Computed values

Calculations on a N_i center in galena (PbS) [Fm-3m, No. 225] with HSE06 hybrid DFT yield a d_min(N–S), q = +1 of 1.57 Å, a d_min(N–S), q = 0 of 1.63 Å and a d_min(N–S), q = -1 of 1.69 Å.